Calculated properties

bare Pt(111), ordered monolayer of the phosphonic acid C12H27O3P (R-PO(OH)2 → RPO3H* + ½ H2, R = dodecyl), 3.75 molecules per nm², 1 per cell; rev-vdW-DF2 (remark: this kind of calculation missed its lab check; such tilts were far too large); chain tilt with respect to the substrate normal: 50 degrees
m-hafnium(IV) oxide, copper interstitial defect neighboring a scandium dopant on a hafnium site, μ_tot(q = +1) = 1 μB, μ_tot(q = 0) = 0 μB; HISS (remark: the host also self-traps holes; such values missed their lab check); free-to-bound emission linewidth at 0 K (hole capture in charge state 0): 0.51 eV
a-In-Ga-O (cation ratio In:Ga = 3:1), In atom (neighbours O at 2.10, 2.15, 2.16, 2.19, 2.36 and 2.36 Å; nearest metal In at 3.12 Å; 4.72 Å from the defect) at an O vacancy with one H 3.2 Å away (charge 0; as H on metal; the missing O was bonded to 4 In; the metals nearest to the vacant site are In at 1.9 Å, In at 2.0 Å, In at 2.4 Å, In at 3.8 Å and In at 3.8 Å); HSE06 on r²SCAN geometries (remark: a learned potential made the glass; it may ionize in a larger cell; this form is never the stable one in HSE06); local s spin magnetization inside the PAW sphere: 0.005 electrons; spin-up minus spin-down p occupancy of the atom's PAW sphere: 0.002 electrons; d-orbital spin population in the atom's PAW sphere: 0.001 electrons
NH₃* on Ru(10-15) bearing 2.4 pre-adsorbed N,N′-dimethylacetamidinate (Me-amd) ligands per nm², 1.69 nm² cell, Me-amd: N,N'-dimethylacetamidinate; r²SCAN+rVV10//rev-vdW-DF2 (remark: the same calculation in rev-vdW-DF2 missed its lab check on clean surfaces); binding energy to the surface (negative if bound): -1.04 eV
Zr(NMe2)4 adsorbed on fluorinated rutile SnO2(110), with 4.7 terminal F and 4.7 bridging F per nm², coverage 0.78 per nm², intact; rev-vdW-DF2//r²SCAN+rVV10 (remark: not checked against measurements; a lower structure may have been missed; depends on the slab's thickness; at best metastable, as a reacted form is lower in r2SCAN+rVV10); ΔE_ads (negative means binding): -3.21 eV
CHCNH* → CHCN* + H* on η2-CuAl(001) (Al/Cu-terminated, axis convention b < c < a); harmonic transition-state theory on RPBE//rev-vdW-DF2; log10 of the forward rate constant in s⁻¹ at 200 °C: 5.4; log10 of the forward rate constant in s⁻¹ at 300 °C: 6.8; log10 of the forward rate constant in s⁻¹ at 400 °C: 7.7; log10 of the backward rate constant in site⁻¹ s⁻¹ at 300 °C and unit coverages: 3.0
gaseous NiF(acac), name: (acetylacetonato)fluoronickel; binary-encounter-Bethe (BEB) theory on G0W0 levels//ωB97X-D3(BJ) (remark: not checked against measurements); k_ion (Maxwellian electrons, kBT = 2 eV): 3e-16 m³/s; k_ion (Maxwellian electrons, kBT = 3 eV): 2.6e-15 m³/s; k_ion (Maxwellian electrons, kBT = 5 eV): 1.9e-14 m³/s; k_ion (Maxwellian electrons, kBT = 10 eV): 1.1e-13 m³/s
Cl on O's site in amorphous In-Ga-Zn oxide (In:Ga:Zn = 2:1:2), mean over sites; HISS (remark: a learned potential made the glass; not checked against measurements; a lower hop is often missed; one hop doesn't show how mobile it is; the sites that gave a value needn't be typical); smallest single-hop migration energy barrier for Cl at charge +1: 1.35 eV
reaction Al(N(CH3)2)(Me-amd)* → Al(N(CH3)2)* + Me-amd* on Al/Cu-terminated θ-CuAl2(101), Me-amd: N,N'-dimethylacetamidinate; RPBE//rev-vdW-DF2 (remark: this method puts whole depositions too far uphill); reaction energy E_rxn, non-interacting separate adsorbates: 0.62 eV
polar o-Hf₀.₅Zr₀.₅O₂ with 6.25% of the cations replaced by Er and 1.56% of the O sites left vacant as compensation, biaxially strained (-2%) (001) film, single Hf₁₅Zr₁₅Er₂O₆₃ SQS, coherent polarization reversal, O-crossing path through Pbcm (cation planes traversed); r²SCAN+rVV10 (remark: not checked against measurements); polarization reversal barrier: 133.4 meV per formula unit; reaction energy of polarization switching, E_final − E_initial, without dopant rearrangement: 2.6 meV per formula unit; ferroelectric polarization Ps along c, half of the total reversal 2P_s: 65.7 μC cm⁻²
amorphous Ga-Zn oxide (Ga:Zn = 1:1), O atom (neighbours Ga at 1.82 Å (which has 3 O), Zn at 1.90 Å (4 O), Ga at 1.96 Å (5 O); 3.02 Å from the defect) at an O vacancy holding one H (charge 0; as H on metal; the missing O was bonded to 1 Ga and 3 Zn; nearest metals Zn at 1.8 Å, Zn at 1.9 Å, Ga at 1.9 Å, Ga at 2.9 Å and Zn at 3.0 Å); LAK on r²SCAN geometries (remark: a learned potential made the glass; it may ionize in a larger cell; this form is never the stable one in HSE06); local s spin magnetization inside the PAW sphere: 0.007 electrons; spin-up minus spin-down p occupancy of the atom's PAW sphere: 0.046 electrons
borophosphosilicate glass (BPSG) with 3 B and 2 P atoms per 14 Si atoms (Si₂₈B₆P₄O₇₅ cell), reaction P=O + H2 → P(H)-OH of one molecule with one P=O bond, lowest among the bonds of this kind examined; r²SCAN+rVV10 (remark: this method missed its lab check on reaction energies; the glass is a bond-switching model); reaction energy ΔE referenced to the isolated molecule and the bare glass, negative if favorable: 0.29 eV
zinc-blende gallium monoarsenide [#216], missing gallium atom neighboring a tin dopant on a gallium site, μ_tot(q = -1) = 1 μB, μ_tot(q = -2) = 0 μB; r²SCAN (remark: depends on the cell's size; such values missed their lab check); emission linewidth at 0 K for electron capture by the -1 charge state: 0.11 eV; free-to-bound emission linewidth at 0 K (hole capture in charge state -2): 0.07 eV
Si0.5Ge0.5(100)-(2×1), with one H on each dimer atom, Cl atom (in AlCl2; bonded to Al; one of 2 alike) of the adsorbed product of the step Si-H* + AlCl3 → Si-AlCl2* + HCl, coverage 0.82 per nm²; r²SCAN ΔSCF on r²SCAN+rVV10 geometries (remark: its lab check passed, but had no case like this; one random arrangement of the alloy; the product may have lower forms); Cl 2p3/2 core-level binding energy (CLBE, from the surface's pre-adsorption vacuum level, aligned to one measured peak): 204.20 eV
a-GeSe, reaction Ge-Ge + NH3 → Ge-NH2 + H-Ge of one molecule with one Ge-Ge bond, at one 2.5 Å bond picked for a low transition state, with the attacked Ge bonded to 4 Ge, and the leaving Ge to 3 Se and 1 Ge at angles of 92°, 93° and 148° to the bond; transition-state theory on r²SCAN+rVV10 (remark: not checked against measurements; a learned potential made the glass; may be several orders of magnitude too high; a higher saddle may lie on the way; no tunnelling or back reaction); log₁₀ of the elementary-step rate constant in s⁻¹ once the molecule has reached the bond, at 25 °C: 0.7; lg r at 25 °C (reaction frequency r per bond in s⁻¹, gas uptake equilibrated at 1 bar): -17.0
homogeneous gas reaction in which WOCl₄ and In(CH₃)₃ swap ligands to yield WO(CH₃)Cl₃ and In(CH₃)₂Cl; PW6B95-D3(BJ)//ωB97X-D3(BJ) (remark: not checked against measurements); TS enthalpy at 298 K relative to separated reactants (singlet pathway, step 1 of 2): -22.1 kJ mol⁻¹